Computed values

Formula; Case; Method; Remark; Result
CH₂NC* on Mo(110); -; rev-vdW-DF2; -; "total net Bader charge summed over the adsorbate atoms -1.32 e; Δφ on adsorption at 1.12 nm² per adsorbate -0.23 eV; harmonic ν_max of the adsorbate 3030 1/cm"
CH₂CH₂I on CH₃/Ru(0001) at a precoverage of 5.9 CH₃/nm²; 1.02 nm² cell; rev-vdW-DF2; an adsorbed state may be short-lived; "total net Bader charge summed over the adsorbate atoms -0.20 e; adsorption-induced work function change 0.11 eV; harmonic ν_max of the adsorbate 3046 1/cm"
amorphous SiO₂ bearing 4.1 OH per nm², with adsorbed SiH₂; coverage 0.69 per nm², intact; r2SCAN+rVV10; "one small patch, and a learned potential made the glass; the surface is metastable, as it has a lower form; at best metastable, as a reacted form is lower in r2SCAN+rVV10"; "q_ads (Bader, net) 0.13 e; adsorbate-induced shift of the vacuum level 0.31 eV"
ClF₃ adsorption on chlorinated rutile-phase TiO₂(110) (2.6 Cl_t and 2.6 Cl_br per nm²); coverage 0.87 per nm², intact; r2SCAN+rVV10; at best metastable, as a reacted form is lower in r2SCAN+rVV10; "q_ads (Bader, net) -0.14 e; adsorbate-induced shift of the vacuum level -0.26 eV"
amorphous InGaZnO₄ bearing 6.9 OH per nm², with adsorbed ZrCl₄; coverage 0.86 per nm², intact; r2SCAN+rVV10; "one small patch, and a learned potential made the glass; the surface is metastable, as it has a lower form; a bond of the surface opens"; "q_ads (Bader, net) -0.21 e; adsorbate-induced shift of the vacuum level 1.41 eV"
Rh(C₂H₅)* on Al/Rh-terminated RhAl(110); -; rev-vdW-DF2; -; "total net Bader charge summed over the adsorbate atoms -0.79 e; Δφ on adsorption at 1.01 nm² per adsorbate -0.67 eV; harmonic ν_max of the adsorbate 3083 1/cm"
Ni(CO) on Ni-terminated delta-Ni₂Si(100) (axes b < a < c); -; rev-vdW-DF2; -; "total net Bader charge summed over the adsorbate atoms -0.13 e; Δφ on adsorption at 1.05 nm² per adsorbate 0.19 eV; harmonic ν_max of the adsorbate 2024 1/cm"
Ru(EtCp)2 adsorbed on bare Rh(111); coverage 1.01 per nm², intact; r2SCAN+rVV10; partly dissociated, with a bond stretched by over 18%; "q_ads (Bader, net) -0.04 e; work function change upon adsorption -1.76 eV"
H₂O adsorbed on the (0001) face of β-Si₃N₄ carrying 6.0 × 10¹⁴ cm⁻² NH₂ and 6.0 × 10¹⁴ cm⁻² NH; coverage 0.67 per nm², intact; r2SCAN+rVV10; -; "q_ads (Bader, net) -0.07 e; adsorbate-induced shift of the vacuum level 0.38 eV"
atomic Si adsorbed on Co/Si-terminated CoSi(100) precovered with 7.7 O per nm²; 1.17 nm² cell; rev-vdW-DF2; "the layer rearranges into a lower form than its reference; the layer has a lower arrangement that the search missed"; "total net Bader charge summed over the adsorbate atoms 0.41 e; adsorption-induced work function change -0.07 eV; harmonic ν_max of the adsorbate 314 1/cm"
Si(100)-(2×1) with one F on each dimer atom and adsorbed BF₃; coverage 0.85 per nm², intact; r2SCAN+rVV10; -; "q_ads (Bader, net) -0.03 e; adsorbate-induced shift of the vacuum level 0.00 eV"
MoCl₅/O-terminated TiN(111), O filling the next N layer, one in three O bearing H; coverage 1.08 per nm², intact; r2SCAN+rVV10; "an idealized termination; a bond of the surface opens"; "q_ads (Bader, net) -0.86 e; work function change upon adsorption 2.46 eV; absolute Hirshfeld spin moment of the adsorbate 1.96 Bohr magnetons"
HfCp(NMe2)3 adsorbed on hydroxylated wurtzite ZnO(10-10), with 3.0 terminal OH, 3.0 bridging OH and 3.0 H2O per nm²; coverage 0.75 per nm², intact; r2SCAN+rVV10; at best metastable, as a reacted form is lower in r2SCAN+rVV10; "q_ads (Bader, net) 0.05 e; adsorbate-induced shift of the vacuum level -0.22 eV"
hexafluoroacetylacetone (enol) adsorbed on hydroxylated monoclinic HfO2(-111), with 2.3 terminal OH and 2.3 bridging OH per nm²; coverage 0.76 per nm², intact; r2SCAN+rVV10; "at best metastable, as a reacted form is lower in r2SCAN+rVV10; a bond of the surface opens"; "q_ads (Bader, net) -0.27 e; adsorbate-induced shift of the vacuum level -0.24 eV"
CCCCC on Si-terminated NbSi₂(101̄2); -; rev-vdW-DF2; -; "total net Bader charge summed over the adsorbate atoms -3.98 e; Δφ on adsorption at 1.53 nm² per adsorbate -0.12 eV; harmonic ν_max of the adsorbate 1754 1/cm"
Mo(NH)Cl on Mo/N-terminated β-Mo₂N(001); -; rev-vdW-DF2; -; "total net Bader charge summed over the adsorbate atoms -0.66 e; Δφ on adsorption at 1.08 nm² per adsorbate -0.18 eV; harmonic ν_max of the adsorbate 3414 1/cm"